First-principles data

1. P21/c-phase HfO₂ with 12.5% Si on cation sites, the dopants filling adjacent cation planes in turn, with the plane normal along the polar phase's b axis, stress-free, Hf28Si4O64 cell: LDA mean static permittivity (at fixed strain) 18.1, lowest principal static permittivity (at fixed strain) 15.4, middle principal static permittivity (at fixed strain) 17.3, highest principal static permittivity (at fixed strain) 21.6
2. CaTiO₃ with the perovskite structure, (111) film at +2% biaxial strain, space group Pc, pseudocubic axes a ≤ b ≤ c, single domain at 0 K and fixed strain: r2SCAN+rVV10 with PBEsol's Born charges and ε∞ (remark: this method missed its lab check; the cell is polar, so this may be a frozen ferroelectric's response; r2SCAN+rVV10 overestimates undoped CaTiO3's permittivity) mean static permittivity 205, static permittivity normal to the film 202, static permittivity along a 257, static permittivity along b 257, static permittivity along c 100
3. Ti-doped monoclinic Hf₀.₅Zr₀.₅O₂ (P21/c) with 6.25% of cation sites substituted, clamped to the polar phase's (001) plane at +1% biaxial strain, in its own lowest orientation, one quasi-random Hf15Zr15Ti2O64 cell: r2SCAN+rVV10 (remark: not checked against measurements) mean static permittivity (at fixed strain) 20.6, static permittivity normal to the film (at fixed strain, with its long axis along the film's normal and its twofold axis in the film's plane) 16.6, mean optical permittivity 4.89, lowest principal static permittivity (at fixed strain) 16.2, middle principal static permittivity (at fixed strain) 22.5, highest principal static permittivity (at fixed strain) 23.1
4. baddeleyite-type (P21/c) Hf₀.₂₅Zr₀.₇₅O₂ with 3.12% of O sites left empty and no charge compensation of the vacancies, stress-free, one quasi-random Zr24Hf8O62 cell: r2SCAN+rVV10 (remark: not checked against measurements) mean static permittivity (at fixed strain) 19.4, mean optical permittivity 5.38, lowest principal static permittivity (at fixed strain) 15.8, middle principal static permittivity (at fixed strain) 20.4, highest principal static permittivity (at fixed strain) 22.1